DFT results

r2SCAN+rVV10 run on Si(100)-(2×1), with one Cl on each dimer atom, etch step (*Si)2GeCl2 → the surface without it + GeCl2(g) (GeCl2 leaving; once the site has reacted with 1 Cl2; Ge in place of the reacting Si atom), 1.18 nm² cell (remark: includes the strain of a crowded layer) finished: Ge-Si interatomic distance at the saddle point, shorter of two bonds the reaction breaks = 2.55 Å, Ge–Si distance at the saddle point, longer of two bonds broken by the reaction = 3.49 Å, lower limit of the imaginary vibrational frequency at the transition state = 50 1/cm
r2SCAN+rVV10 run on otherwise H-passivated Si(001)-2×1 surface, reaction Ge2H6(g) → GeH3* + GeH3* (dissociative adsorption; GeH3 goes to the Si atom and GeH3 to the As atom) at the two atoms of one dimer (bare Si and bare As), 2.36 nm² cell finished: d(Ge–Si) at the TS (bond formed) = 2.54 Å, d(Ge–As) at the TS (bond formed) = 3.76 Å, TS bond length of the Ge–Ge bond that is cleaved = 2.57 Å, lower limit of the transition-state imaginary frequency = 66 1/cm
r2SCAN+rVV10 run on clean Si0.75Ge0.25(001)-(2×1) at the in-plane lattice constant of Si (−1.0% strain), reaction GeH4(g) → GeH3* + H* (dissociative adsorption) at the two atoms of one dimer (bare Si and bare Si), 2.36 nm² cell (remark: one random arrangement of the alloy) finished: d(Ge–Si) at the TS (bond formed) = 2.94 Å, d(H–Si) at the TS (bond formed) = 1.59 Å, d(Ge–H) at the TS (bond cleaved) = 1.83 Å, lower limit of the transition-state imaginary frequency = 224 1/cm
r2SCAN+rVV10 run on clean Si0.5Ge0.5(001)-(2×1) at the in-plane lattice constant of Si (−2.0% strain), reaction GeH4(g) → GeH3* + H* (dissociative adsorption) at the two atoms of one dimer (bare Si and bare Si), 2.36 nm² cell (remark: one random arrangement of the alloy) finished: d(Ge–Si) at the TS (bond formed) = 2.94 Å, d(H–Si) at the TS (bond formed) = 1.59 Å, d(Ge–H) at the TS (bond cleaved) = 1.84 Å, lower limit of the transition-state imaginary frequency = 237 1/cm